Calculated properties

Within GGA-PBEsol, the band of the bend of OH bonded to two Al and Hf (the lower in wavenumber of 2 such; one mode per cell) at the reacting site after the step O-H* + O-Hf(OH)3* → (O)2Hf(OH)2* + H2O (earlier: HfCl4 binds at O-H and loses Cl as HCl, then H2O replaces the grafted group's Cl with OH, releasing HCl (three times)) on hydroxylated α-Al2O3(0001), with 15.3 bridging OH per nm² (1.4 nm² cell) (remark: not checked against measurements; the product may have lower forms) is found to have an IR intensity per cell with the field normal to the surface of 60 km/mol.
Within r²SCAN, an O atom (bonded to 2 In and 1 Ga; 3.22 Å from the defect) at an O vacancy (charge 0; the missing O was bonded to 1 In and 3 Zn; nearest metals Zn at 1.5 Å, Zn at 1.6 Å, Zn at 1.6 Å, In at 2.4 Å and Zn at 3.6 Å) in a-InGaZnO (In:Ga:Zn = 1:1:4) (remark: not checked against measurements; a learned potential made the glass; with the core hole its sign may differ) is found to have an O 1s binding energy shift in the initial-state approximation, relative to the O mean in the pristine film of -0.30 eV and an initial-state chemical shift of the O 1s XPS binding energy from the same atom's defect-free value of 0.11 eV.